Computed values

[r²SCAN+rVV10//rev-vdW-DF2] Al(CH3CH(CH2)CH3)F2* on Al-terminated Al3Ta(110) (remark: the same calculation in rev-vdW-DF2 missed its lab check on binding energies): harmonic free energy of adsorption at 10 Pa (200 °C) = -1.14 eV, harmonic free energy of adsorption at 10 Pa (300 °C) = -0.85 eV, harmonic free energy of adsorption at 10 Pa (400 °C) = -0.56 eV